According to r2SCAN, the (201) surface of Bi2Ga2Al2O9 (space group Pbam) has a surface energy of 1.1 J/m².